* Au3PS4 in P-43m: PET-OMAD-S (machine-learned potential) formation enthalpy 0.04 eV per atom
* Ta2TiSiC4 in P3m1: LAK (remark: doubtful: it includes the strain energy of another functional's geometry) formation enthalpy -0.12 eV per atom
* Ca₃Bi₂ in P3̄m1, #164: DFT-PBEsol formation enthalpy -0.87 eV per atom [lab value: formation enthalpy = -448 kJ/mol, or -0.928 eV/atom (La2O3 type (D5_2), 298 K)]
* Y₂Pt₃PdAl₂ in P3m1, #156: AM05 formation enthalpy -1.09 eV per atom